DFT results

1. CH3N(C)CH(ads) → CH3NC(ads) + CH(ads) on Co(0001): RPBE//rev-vdW-DF2 (remark: not checked against measurements) reaction energy E_rxn, non-interacting separate adsorbates -0.81 eV
2. α-AlF3(01-12) at its fivefold site, ligand transfer F* + SiCl4 → Cl* + SiFCl3, which hands Cl to a top Al atom (originally bonded to 5 F), 1.92 nm² cell: rev-vdW-DF2//r²SCAN+rVV10 (remark: not checked against measurements; the ligand ends on another atom) reaction energy ΔE = E(separated products) − E(separated reactants) -0.13 eV, desorption energy of the product molecule 0.18 eV